Simulation summary

* beta-Ga2O3 [C2/m], Be on Ga's site next to Be on Ga's site, charge -1, spin 1/2, on the Ga site with 4 O at a mean 1.84 Å and the Ga site with 4 O at a mean 1.84 Å, about Cs symmetry, nucleus: Ga with 6 O at 1.94 to 2.06 Å, 3.22 Å from the atom with the most spin: HSE (remark: the isotropic part lacks core polarization) smallest-magnitude principal value of the ⁶⁹Ga hyperfine tensor -0.87 MHz, ⁶⁹Ga A-tensor eigenvalue of intermediate magnitude -2.49 MHz, gallium-69 hyperfine parameter along the principal axis of strongest coupling -2.55 MHz
* wurtzite GaN [P63mc], Al on Ga's site next to Cd on Ga's site, charge 0, spin 1/2, about Cs symmetry, nucleus: Ga with 4 N at 1.94 to 1.95 Å, 1.95 Å from the atom with the most spin: HSE (remark: the isotropic part lacks core polarization) smallest-magnitude principal value of the ⁶⁹Ga hyperfine tensor -83.0 MHz, ⁶⁹Ga A-tensor eigenvalue of intermediate magnitude -87.8 MHz, gallium-69 hyperfine parameter along the principal axis of strongest coupling -89.1 MHz
* 3C-GaP, $\mathrm{Mg_{Ga}}$-$\mathrm{H_{i}}$ pair, charge -1, spin 1/2, about Cs symmetry, nucleus: Ga with 4 P at 2.37 to 2.49 Å, with the most spin: HSE (remark: this charge is never the stable one; the isotropic part lacks core polarization) smallest-magnitude principal value of the ⁶⁹Ga hyperfine tensor 1489 MHz, ⁶⁹Ga A-tensor eigenvalue of intermediate magnitude 1494 MHz, gallium-69 hyperfine parameter along the principal axis of strongest coupling 1635 MHz
* cubic GaAs, $\mathrm{As_{Ga}}$-$\mathrm{B_{Ga}}$ pair, charge +1, spin 1/2, about Cs symmetry, nucleus: Ga with 4 As at 2.45 to 2.46 Å, 10.52 Å from the atom with the most spin: HSE (remark: the isotropic part lacks core polarization) smallest-magnitude principal value of the ⁶⁹Ga hyperfine tensor 44.8 MHz, ⁶⁹Ga A-tensor eigenvalue of intermediate magnitude 45.2 MHz, gallium-69 hyperfine parameter along the principal axis of strongest coupling 51.0 MHz
* cubic diamond (C), $\mathrm{Ga_{C}}$, charge 0, spin 1/2, about C3v symmetry, nucleus: Ga with 4 C at 1.78 to 1.86 Å, part of the defect, 1.86 Å from the atom with the most spin: HSE (remark: the isotropic part lacks core polarization) smallest-magnitude principal value of the ⁶⁹Ga hyperfine tensor -0.43 MHz, ⁶⁹Ga A-tensor eigenvalue of intermediate magnitude -232 MHz, gallium-69 hyperfine parameter along the principal axis of strongest coupling -232 MHz